Simulation summary

compound & case & functional & remark & mean H-N ICOHP (added H bonded to 1 N) [eV] & mean H-N bond order ICOBI (added H bonded to 1 N) \\
\hline
rearranged bare (0001)-oriented beta-Si3N4 surface that has adsorbed 2.7 × 10¹⁴ HF molecules/cm² & 1.50 nm² cell & r²SCAN+rVV10 & a rebuilt layer, which a real surface needn't reach; from a provisional projection & -8.82 & 0.85 \\